Computed values

PBEsol predicts that Zr2As (P-62m) (on the lattice of Ti2As) has an electron-phonon resistivity at 300 K of 93.7 μΩ cm.